Computed values

With r²SCAN+rVV10, we obtain for Ra<sub>2</sub>Ba<sub>2</sub>SbI<sub>5</sub> (#71) a mass per unit volume of 5.01 g/cm³ and an atomisation energy per atom of 3.65 eV/atom.